Computed values

When the reaction Hf* + 4 F* + 4 Si(CH3)3(OCH3)(g) → Hf vacancy + Hf(OCH3)4(g) + 4 SiF(CH3)3(g) at a top Hf atom (originally bonded to 6 F) on amorphous HfF4 (1.39 nm² cell) is calculated with rev-vdW-DF2//r2SCAN+rVV10 (remark: r2SCAN+rVV10 missed its lab check on which materials etch; one site of one small amorphous model), the overall reaction energy per atom removed is 1.99 eV.
When the reaction Hf* + 4 F* + 4 iPrOH(g) → Hf vacancy + Hf(OiPr)4(g) + 4 HF(g) at a top Hf atom (originally bonded to 6 F) on HfF$_{4}$(100) (1.52 nm² surface cell) is calculated with RPBE//r2SCAN+rVV10 (remark: r2SCAN+rVV10 missed its lab check on which materials etch), the overall reaction energy per atom removed is 3.02 eV.
We ran RPBE//r2SCAN+rVV10 on the reaction Zr* + 4 F* + 4 iPrOH(g) → Zr vacancy + Zr(OiPr)4(g) + 4 HF(g) at a top Zr atom (originally bonded to 6 F; already out on the surface, 6.4 Å from its lattice site) on fluorinated m-ZrO$_{2}$(-111) with 18.0 F/nm² (with surface reconstruction, 1.33 nm² surface cell) (remark: r2SCAN+rVV10 missed its lab check on which materials etch; the surface has many rebuilt forms, and lower ones may exist; the surface is metastable, as it has a lower form) and found that its overall reaction energy per atom removed is 3.12 eV.
We ran ωB97M-V//r2SCAN+rVV10 on the reaction Y* + 3 F* + 3 SiCl4(g) → YCl3(g) + 3 SiFCl3(g) at the added Y atom (originally bonded to 6 F) on YF$_{3}$(010) with a single YF$_{3}$ unit added (1.66 nm² surface cell) (remark: r2SCAN+rVV10 missed its lab check on which materials etch) and found that its overall reaction energy per atom removed is 1.96 eV.
When the reaction Mg* + 2 Cl* + 2 H2O(g) → Mg vacancy + Mg(OH)2(g) + 2 HCl(g) at a top Mg atom (originally bonded to 5 Cl) on MgCl2(10-14) (1.56 nm² cell) is calculated with ωB97M-V//r2SCAN+rVV10 (remark: r2SCAN+rVV10 missed its lab check on which materials etch), the overall reaction energy per atom removed is 5.13 eV.
When the reaction Al* + 3 F* + 2 THF(g) → Al vacancy + AlF3(THF)2(g) at a top Al atom (originally bonded to 6 F) on α-AlF3(01-12) at its sixfold site (1.92 nm² cell) is calculated with HSE06-D3(BJ)//r2SCAN+rVV10 (remark: not checked against measurements), the overall reaction energy per atom removed is 2.95 eV.
When the reaction Zr* + 4 F* + NMe3(g) → ZrF4(NMe3)(g) at the added Zr atom (originally bonded to 6 F) on β-ZrF$_{4}$(100) with one extra ZrF$_{4}$ unit (1.54 nm² surface cell) is calculated with r2SCAN+rVV10 (remark: not checked against measurements), the overall reaction energy per atom removed is 0.80 eV.
When the reaction Zn* + 2 F* + 2 HCl(g) → Zn vacancy + ZnCl2(g) + 2 HF(g) at a top Zn atom (originally bonded to 5 F) on ZnF$_{2}$(101) (1.32 nm² surface cell) is calculated with RPBE//r2SCAN+rVV10 (remark: r2SCAN+rVV10 missed its lab check on which materials etch), the overall reaction energy per atom removed is 0.84 eV.
When the reaction Mg* + 2 F* + CH3COOH(g) → Mg vacancy + MgF(CH3COO)(g) + HF(g) at a top Mg atom (originally bonded to 5 F) on MgF$_{2}$(110) (1.58 nm² surface cell) is calculated with rev-vdW-DF2//r2SCAN+rVV10 (remark: r2SCAN+rVV10 missed its lab check on which materials etch), the overall reaction energy per atom removed is 5.02 eV.
When the etch reaction NiF2(s) + 2 C2H6(g) → Ni(C2H5)2(g) + 2 HF(g) of crystalline NiF$_{2}$ [P42/mnm] is calculated with rev-vdW-DF2//r2SCAN+rVV10 (remark: only r2SCAN+rVV10 has a lab check's verdict), the overall reaction energy per atom removed is 3.70 eV.
We ran HSE06-D3(BJ)//r2SCAN+rVV10 on the reaction Ga* + 3 F* + DME(g) → Ga vacancy + GaF3(DME)(g) (DME = 1,2-dimethoxyethane) at a top Ga atom (originally bonded to 5 F) on 5-fold site on the GaF$_{3}$(01-12) surface (2.01 nm² surface cell) (remark: not checked against measurements) and found that its overall reaction energy per atom removed is 2.88 eV.
We ran RPBE//r2SCAN+rVV10 on the reaction Sc* + 3 F* + HNMe2(g) → Sc vacancy + ScF2(NMe2)(g) + HF(g) at a top Sc atom (originally bonded to 6 F) on six-coordinated surface site of ScF$_{3}$(100) (1.62 nm² surface cell) (remark: r2SCAN+rVV10 missed its lab check on which materials etch; includes a rearrangement of the surface; the vacancy's form may be peculiar to r2SCAN+rVV10) and found that its overall reaction energy per atom removed is 5.42 eV.
We ran rev-vdW-DF2//r2SCAN+rVV10 on the reaction Al* + 3 F* + H2O(g) → Al vacancy + AlF2(OH)(g) + HF(g) at a top Al atom (originally bonded to 3 F and 3 O) on α-Al$_{2}$O$_{3}$(0001) slab with a fluorinated surface holding 10.2 F per nm² (with surface reconstruction, 1.37 nm² surface cell) (remark: r2SCAN+rVV10 missed its lab check on which materials etch; the surface has many rebuilt forms, and lower ones may exist) and found that its overall reaction energy per atom removed is 4.52 eV.
When the etch reaction SrF2(s) + 2 Hdmae(g) → Sr(dmae)2(g) + 2 HF(g) (dmae = 2-dimethylaminoethoxide) of bulk SrF2 [Fm-3m] is calculated with HSE06-D3(BJ)//r2SCAN+rVV10 (remark: only r2SCAN+rVV10 has a lab check's verdict), the overall reaction energy per atom removed is 5.18 eV.
We ran rev-vdW-DF2//r2SCAN+rVV10 on the etch reaction InF3(s) + 2 CH3SH(g) → InF(SCH3)2(g) + 2 HF(g) of bulk InF3 [R-3c] (remark: only r2SCAN+rVV10 has a lab check's verdict) and found that its overall reaction energy per atom removed is 2.06 eV.
When the reaction Hf* + 4 F* + 3 Hacac(g) → Hf vacancy + HfF(acac)3(g) + 3 HF(g) at a top Hf atom (originally bonded to 6 F) on HfOF$_{2}$ (amorphous) (1.39 nm² surface cell) is calculated with HSE06-D3(BJ)//r2SCAN+rVV10 (remark: r2SCAN+rVV10 missed its lab check on which materials etch; one site of one small amorphous model), the overall reaction energy per atom removed is 2.30 eV.
We ran r2SCAN+rVV10 on the reaction La* + 3 Cl* + 3 CH3COOH(g) → La vacancy + La(CH3COO)3(g) + 3 HCl(g) at a top La atom (originally bonded to 8 Cl) on LaCl3(10-10) (1.96 nm² cell) (remark: this method missed its lab check on which materials etch) and found that its overall reaction energy per atom removed is 4.50 eV.
When the reaction Ca* + 2 F* + 2 pyridine(g) → Ca vacancy + CaF2(py)2(g) (py = pyridine) at a top Ca atom (originally bonded to 7 F) on CaF2(111) (1.52 nm² cell) is calculated with HSE06-D3(BJ)//r2SCAN+rVV10 (remark: not checked against measurements), the overall reaction energy per atom removed is 4.42 eV.
When the etch reaction MgO(s) + 2 HCl(g) + 2 PEt3(g) → MgCl2(PEt3)2(g) + H2O(g) of bulk MgO [Fm-3m] is calculated with r2SCAN+rVV10, the overall reaction energy per atom removed is -0.88 eV.
When the reaction Sn* + 4 F* + 2 Zn(C2H5)2(g) → Sn vacancy + SnF2(C2H5)2(g) + 2 ZnF(C2H5)(g) at a top Sn atom (originally bonded to 5 O and 1 F) on fluorinated rutile SnO$_{2}$(110) (9.3 F/nm²) (1.29 nm² surface cell) is calculated with rev-vdW-DF2//r2SCAN+rVV10 (remark: r2SCAN+rVV10 missed its lab check on which materials etch; sensitive to the slab's thickness), the overall reaction energy per atom removed is 3.05 eV.